Calculations on the V_O–N_O center in indium gallium zinc oxide (InGaZnO4) (P2/m, #10) (ordered cation sublattice, sites O(2 Ga + 2 Zn, d̄ = 2.03 Å) and O(3 In + 1 Zn, d̄ = 2.12 Å), M = 0 μB at q = +3 and 1 μB at q = +2) with DD-r2SCAN (remark: one charge is never the lowest (negative U); a lower electronic state was found; the pair isn't bound at some charges; such values missed their lab check) yield a Franck–Condon energy EFC in final charge state +3, from the ground-state geometry of initial charge state +2 of 2.13 eV. Calculations on the Sn_Si–Mg_Si center in low quartz (silicon(IV) oxide) (spin magnetic moments of 0 and 1 μB in charge states 0 and -1, respectively) with HSE06 (remark: it has rearranged away from the named sites; a lower electronic state was found; such values missed their lab check) yield a Franck–Condon energy EFC in final charge state 0, from the ground-state geometry of initial charge state -1 of 3.24 eV and a Franck–Condon energy EFC in final charge state -1, from the ground-state geometry of initial charge state 0 of 3.77 eV. Calculations on the V_Si–As_Si center in diamond cubic elemental silicon (Fd-3m, #227) (spin magnetic moments of 1 and 0 μB in charge states 0 and -1, respectively) with HISS (remark: the spin is unsure; such values missed their lab check) yield a Franck–Condon energy EFC in final charge state 0, from the ground-state geometry of initial charge state -1 of 0.43 eV, a Huang-Rhys parameter for charge state 0, from the relaxed geometry of charge state -1 of 23, an effective mode energy in charge state 0, one-dimensional 0/-1 configuration coordinate of 18 meV, a Franck–Condon energy EFC in final charge state -1, from the ground-state geometry of initial charge state 0 of 0.25 eV, a Huang-Rhys parameter for charge state -1, from the relaxed geometry of charge state 0 of 17 and an effective mode energy in charge state -1, one-dimensional 0/-1 configuration coordinate of 15 meV. With HISS, we obtain for H_i in 2H-aluminium nitride (total magnetization (μB): 0 for q = +1, 1 for q = 0, metastable minimum for q = 0) (remark: one charge is never the lowest (negative U); such values missed their lab check) a Franck–Condon energy EFC in final charge state +1, from the ground-state geometry of initial charge state 0 of 1.95 eV, a Huang-Rhys parameter for charge state +1, from the relaxed geometry of charge state 0 of 35, an effective mode energy in charge state +1, one-dimensional +1/0 configuration coordinate of 53 meV, an effective mode energy in charge state 0, one-dimensional +1/0 configuration coordinate of 42 meV and a free-to-bound emission linewidth at 0 K (hole capture in charge state 0) of 0.73 eV.